Simulation summary

amorphous InGaZnO4, O atom (bonded to 2 In, 1 Ga and 1 Zn; 3.06 Å from the defect) at interstitial H (charge -1; as a hydroxyl; nearest metals Ga at 2.4 Å, Ga at 2.6 Å, Zn at 2.9 Å, In at 2.9 Å and Zn at 3.0 Å) by HSE06 on r²SCAN geometries (remark: such values missed their lab check; a learned potential made the glass; it may ionize in a larger cell; metals trap two of the electrons, and in HSE06 such forms are almost never as stable as charge +1; includes a lasting rearrangement of the glass) -> quadrupole coupling C_Q of ¹⁷O 5.18 MHz